Task: estimate the DFT (PBEsol) result for MnFe₂Pd₄Ni₅ (space group P4mm, tetragonal) ((110) biaxial strain, ε∥ = -3.6%, ε⊥ = 0).
Answer: magnetization M 1.2 μ_B/atom